## AlB2-type lutetium diboride [P6/mmm]
HSE06 hybrid DFT results
c33: 376.2 GPa
c44: 185.6 GPa
VRH Poisson's ratio: 0.119
vL (polycrystal): 6.667 km s⁻¹
transverse wave speed cT in a polycrystalline solid: 4.385 km s⁻¹
Debye temperature ΘD from the average sound velocity: 638.9 K

## Sc3SiS2 [Immm]
revTPSS results
remark: doubtful: it includes the strain energy of another functional's geometry
formation energy: -1.61 eV atom⁻¹

## PtCo₃ [I4/mmm]
DFT (PBEsol) results
formation energy: -0.04 eV atom⁻¹

## NbSeTe, sheet, two layers, parallel, Se over Nb
r2SCAN+rVV10 results
remark: doubtful
work function φ: 5.23 eV